## monoclinic Y2MgGeO6 (P2_1/c, no. 14)
DFT (r2SCAN) results
average volume per atom: 11 Å3/atom